Computed values

At the DFT-PBE level, the (001) surface plane of iron palladium silicide (FePdSi<sub>2</sub>) in P2<sub>1</sub> (4.7 Å slab) (remark: doubtful) shows an ionization energy of 4.78 eV.
At the WC level, the (11-20) surface plane of Hg<sub>2</sub>SSe in P3m1 (8.5 Å slab) shows an ionization energy of 5.57 eV.